Simulation summary

rVV10 predicts that triclinic C₇H₃ClN₂O₂ (P-1, triclinic) (+0.75% biaxial strain in the (001) plane) has a theoretical Eg^dir of 2.497 eV.
HSE06 predicts that cubic CsSbN₂ (Fd-3m, cubic) (at 4 GPa) has a theoretical Eg^dir of 1.959 eV.
PBEsol gives orthorhombic SrPb₃Zr₂S₄Te₄ (Amm2, orthorhombic) (on the lattice of Ba3SrZr2S4Te4) (remark: doubtful: a control may not isolate what it is meant to, or may not be quite as described) a theoretical Eg^dir of 0.548 eV.
HSE12s predicts that SrCaSe4 (P4/nbm) has a theoretical Eg^dir of 2.225 eV and a 50th-percentile optical transition energy of 5.936 eV.
HSE06 predicts that Hg3S2Se (P63mc) (on the lattice of Cd3S2Se) has a theoretical Eg^dir of 0.171 eV.
HSE06 predicts that monoclinic Zn₄Sn₃SiP₈ (C2, monoclinic) (+1.2% biaxial strain in the (001) plane) has a theoretical Eg^dir of 1.903 eV, a strain energy of 3.004 meV atom⁻¹ and an average in-plane stress (tensile positive) of 1.912 GPa.
rVV10 predicts that trigonal MgMn₂O₈ (P-3m1, trigonal) has a theoretical Eg^dir of 1.499 eV.
HSE06 predicts that monoclinic LaAg₅Se₄ (C2/m, monoclinic) has a theoretical Eg^dir of 0.579 eV.